DFT results

hexagonal silicon carbide (SiC) in P6₃mc, #186, F on C's site at the Si core of the Frank partial of vacancy type, 4H polytype, b = 1/4[0001], u = ⟨11-20⟩, stacking-fault plane (0001), lowest-energy core model found, linear defect density 1 per 12.3 Å by DFT (r2SCAN) (remark: not checked against measurements) => (+1/0) transition level above the bulk valence band maximum for the defect at the dislocation core 1.17 eV, charge transition level ε(+3/+1) in the bulk, relative to the VBM 0.74 eV, charge transition level ε(+1/0) in the bulk, relative to the VBM 2.42 eV, charge transition level ε(0/-1) in the bulk, relative to the VBM 2.59 eV
AlP in F-43m, Zn on Al's site at the Al core of the 30° Shockley partial, Burgers vector 1/6⟨112⟩, line along ⟨110⟩, glide plane (111), core structure: glide set, with its core atoms paired along the line, one defect per 15.5 Å of line by DFT (r2SCAN) (remark: not checked against measurements; includes the potential of a charged line, which depends on the cell) => (+1/-1) transition level above the bulk valence band maximum for the defect at the dislocation core 1.63 eV
cubic aluminum arsenide (AlAs) in F-43m, #216, Mn on Al's site at the Al core of the 90° Shockley partial, Burgers vector 1/6⟨112⟩, line along ⟨110⟩, glide plane (111), core structure: glide set, with the double-period reconstruction, one defect per 16.1 Å of line by DFT (r2SCAN) (remark: not checked against measurements; includes the potential of a charged line, which depends on the cell) => (+1/0) transition level above the bulk valence band maximum for the defect at the dislocation core 1.18 eV, (0/-1) transition level above the bulk valence band maximum for the defect at the dislocation core 1.25 eV